Computed values

compound & space group & system & theory & remark & result & experimental value \\
\hline
orthorhombic Co4W2NbZrTa4 & Amm2, orthorhombic & - & DFT (r2SCAN) & - & density of states within about 0.4 eV of the Fermi level 0.882 states/eV per atom & - \\
orthorhombic SnHfTi2 & Cmcm, orthorhombic & - & hybrid DFT (HSE06) & - & formation energy -0.3 eV per atom & - \\
tetragonal TiYS & P4/nmm, tetragonal & - & hybrid DFT (HSE06) & - & net magnetic moment 0.3 μB per atom & - \\
monoclinic PbGeSTe & Cm, monoclinic & - & DFT-PBEsol & - & volume 26 Å³ per atom & - \\
ScFePt2 & C2/m & - & hybrid DFT (HSE06) & - & calculated band gap 0.0 eV & - \\
tetragonal PbMg3Se4 & I-42m, tetragonal & - & hybrid DFT (HSE06) & - & calculated smallest direct gap 2.955 eV & - \\
Ta3W2Co & P4/mmm & - & HSE03 & without LO-TO splitting & highest zone-center phonon frequency 232 cm⁻¹ & - \\
rhombohedral LaRbK2I6 & R3, rhombohedral & - & r2SCAN0 & - & calculated band gap 5.8 eV & - \\
rhombohedral IrRbSe2 & R-3m, rhombohedral & - & WC & - & mean electron effective mass 0.28 electron masses & - \\
Ag3BiTe4 & C2/m & - & TM & - & calculated band gap 0.0 eV & - \\
Mg2HgZn3Se6 & P3m1 & - & PET-OMat-S (machine-learned potential) & - & lowest optical phonon at the zone centre (negative if imaginary) 23.27 cm⁻¹; mean lattice thermal conductivity at 300 K 2.511 W/(m K); lattice thermal conductivity across the c axis at 300 K 3.184 W/(m K); lattice thermal conductivity along the c axis at 300 K 1.167 W/(m K); mean lattice thermal conductivity at 300 K with a single isotope of each element 2.612 W/(m K) & - \\
Sc2AlGa & Fm-3m & - & PET-OMat-S (machine-learned potential) & - & formation energy -0.5 eV per atom & - \\
rhombohedral HfIn3Sc3Se8 & R-3m, rhombohedral & - & HLE16 & - & calculated band gap 0.4 eV & - \\
tetragonal Mo4W5 & I4/mmm, tetragonal & - & DFT (LDA) & - & calculated band gap 0.0 eV & - \\
monoclinic BiKO2 & C2/c, monoclinic & - & DFT-PBEsol & doubtful & mean distance to the nearest neighbour 2.248 Å & - \\
monoclinic MgCa2N2 & C2/m, monoclinic & +1% biaxial strain in the (001) plane & r2SCAN+D3(BJ)-ATM & - & volume 17 Å³ per atom & - \\
cubic CuNb3 & Pm-3n, cubic & - & DFT-PBEsol & - & calculated band gap 0.0 eV & - \\
MoPtS2Te2 & P3m1 & - & DFT (LDA) & doubtful: it includes the strain energy of another functional's geometry & formation energy -0.3 eV per atom & - \\
Cs3KAu2AsP & Pm & -2% biaxial strain in the (001) plane & DFT-PBEsol & doubtful & mean electronic relative permittivity 7.641; long-wavelength refractive index (mean over directions) 2.764 & - \\
Y2CuIn & P4/mmm & - & DFT (r2SCAN) & - & density 6.238 g/cm³; mean distance to the nearest neighbour 3.082 Å; lattice constant a 3.547 Å; lattice constant c 7.534 Å; mean distance from the Cu site to its 8 nearest neighbours 3.023 Å & - \\
hexagonal N & P6_3/mmc, hexagonal & - & HSE06+D3 & doubtful: two programs disagree under rev-vdW-DF2 & lattice constant a 3.668 Å; lattice constant c 7.430 Å & a = 4.05, c = 6.604 Å (β, below -210.004 C) \\
monoclinic Al7Co & P2/m, monoclinic & on the lattice of AgAl7 & SG4 & - & density of states within about 0.2 eV of the Fermi level 0.516 states/eV per atom & - \\
tetragonal Ga2ZnMgSr & I-4m2, tetragonal & - & DFT-PBEsol & - & resistivity times mean free path, ρλ (in the basal plane) 16.51 10⁻¹⁶ Ω m²; resistivity times mean free path, ρλ (along c) 10.79 10⁻¹⁶ Ω m²; Poisson's ratio (Hill average) 0.223; longitudinal speed of sound in a polycrystal 4.443 km/s; transverse speed of sound in a polycrystal 2.654 km/s; elastic Debye temperature 314.9 K & - \\
tetragonal SnSrLi2Se4 & I-42m, tetragonal & - & DFT (LDA) & - & formation energy -1.2 eV per atom & - \\